DFT results

amorphous SiO2 of ordinary density, built by bond switching, one Xe atom, at one cell's lowest site, centred 3.67 Å from the nearest atom of the undisturbed glass, closest contact Xe to O 3.69 Å; PBE0-D3(BJ) on r2SCAN+rVV10 geometries (remark: not checked against measurements; the glass is a bond-switching model); solution energy (relative to the free gas, negative if bound): -0.45 eV
hexagonal tantalum(III) nitride in #187, V_N–Br complex, Br coordinated by 6 Ta and 8 N, vacancy formation energy included, Br from HBr releasing H₂, removed N referenced to elemental N; RPBE on rescaled r2SCAN geometries (remark: not checked against measurements); solution energy without ZPE correction: 8.42 eV; E_sol incl. r2SCAN ZPE: 8.45 eV
orthorhombic titanium monosilicide in #62, interstitial Be atom; PBEsol on r2SCAN geometries (remark: not checked against measurements); dissolution energy of Be, referenced to bulk Be: 1.90 eV
orthorhombic molybdenum mononitride in #62, Pt-on-N substitution; PBEsol on r2SCAN geometries (remark: not checked against measurements; the perfect host can distort, which makes this less sure); defect formation energy of dissolved Pt, chemical potentials set by bulk Pt and N₂: 6.05 eV
TaSi2 in P6222, La on Si's site; RPBE on r2SCAN geometries (remark: not checked against measurements); solution energy of La relative to bulk La and bulk Si: 4.87 eV
MoP in P-6m2, Sn on Mo's site, rich limits set by the pure elements or spontaneous vacancies, ignoring other compounds; RPBE on r2SCAN geometries (remark: not checked against measurements); defect formation energy of dissolved Sn, Mo-rich chemical potentials, bulk Sn reference: 4.78 eV; defect formation energy of dissolved Sn, P-rich chemical potentials, bulk Sn reference: 3.53 eV
amorphous Si₄₄O₆₆ cell representing SiOₓ at x = 1.5, one Ar atom, lowest-energy interstitial site of one cell, centre 3.08 Å from the nearest pristine host atom, shortest contact with the host Ar···O 3.14 Å; rev-vdW-DF2 on r2SCAN+rVV10 geometries (remark: not checked against measurements; the glass is a bond-switching model); solution energy (relative to the free gas, negative if bound): -0.19 eV
Ru_i in amorphous As₂Se₃, q = +2, EF = Eg/2 above the VBM, average of the lowest-energy sites of all cells; r2SCAN+rVV10 on r2SCAN geometries (remark: not checked against measurements; a learned potential made the glass; the guest binds to a flaw of the glass in some cells); heat of solution relative to bulk Ru: 0.66 eV; dissolution energy with respect to a free Ru atom: -6.01 eV